First-principles data

Ti4Nb3N7 (C2/m), neutral N vacancy (site 1 of 4), 42-atom cell by HSE12s → density of states within about 0.4 eV of the Fermi level 0.326 states/eV per atom
Ca2RhPd (Fm-3m) by OFR2 → density of states within about 0.4 eV of the Fermi level 0.415 states/eV per atom
SnGeSi4 (P3m1), Ga substituting for Ge (GaGe) (next to 1 Ge and 3 Si), 1 in 6 by SG4 → density of states within about 0.4 eV of the Fermi level 0.101 states/eV per atom
VTa4NbC6 (P3m1), Ti substituting for V, 1 in 4 by AM05 → density of states within about 0.4 eV of the Fermi level 0.343 states/eV per atom
Ca3Pd2 (R-3), neutral Ca vacancy (VCa) (4-fold site), 30-atom cell by rev-vdW-DF2 → density of states within about 0.4 eV of the Fermi level 0.442 states/eV per atom
Cu4Zn5 (I4/mmm) by LDA → density of states within about 0.4 eV of the Fermi level 0.233 states/eV per atom
molybdenum mononitride (MoN) (P3m1), W substituting for Mo (WMo), 1 in 18 by r2SCAN+rVV10 → density of states within about 0.4 eV of the Fermi level 0.543 states/eV per atom
Y4Cu2ZnGa (R-3m) by PBEsol → density of states within about 0.4 eV of the Fermi level 0.879 states/eV per atom
infinite-layer CaCuO2, Cd substituting for Cu (CdCu), 1 in 8 by r2SCAN+SOC → density of states within about 0.4 eV of the Fermi level 0.157 states/eV per atom
Ru7Rh2Ni (P3m1), Co substituting for Ru (CoRu) (site 5 of 7), 14.3% Co by optB86b-vdW → density of states within about 0.4 eV of the Fermi level 1.111 states/eV per atom, spin polarisation near the Fermi level -1.87 %, net spin moment of the cell 1.812 μB, largest spin moment on one atom 1.392 μB
AgCuIn4 (Cccm) by PBEsol → density of states within about 0.4 eV of the Fermi level 0.350 states/eV per atom
caesium hexafluoroiridate(IV) (Cs2IrF6) (Fm-3m), neutral native F interstitial (F_i), 36-atom cell by PBEsol → density of states within about 0.4 eV of the Fermi level 0.544 states/eV per atom, spin polarisation near the Fermi level -65.09 %, net spin moment of the cell 5 μB, largest spin moment on one atom 0.651 μB
L12 Fe3Pt (Pm-3m), Ir substituting for Fe (IrFe), 1 in 24 by SOGGA → density of states within about 0.4 eV of the Fermi level 1.202 states/eV per atom, spin polarisation near the Fermi level -27.25 %, net spin moment of the cell 63.19 μB, largest spin moment on one atom 2.700 μB
La2Ir3RhGe4 (P-4m2), neutral La vacancy (VLa), 30-atom cell by PBEsol → density of states within about 0.4 eV of the Fermi level 0.545 states/eV per atom
ordered Ba0.25Ca0.25Sr0.5Cd (Pm) by HISS → density of states within about 0.4 eV of the Fermi level 0.702 states/eV per atom
PdCu2 (I4/mmm), neutral interstitial H atom (H_i), 27-atom cell by r2SCAN → density of states within about 0.4 eV of the Fermi level 0.262 states/eV per atom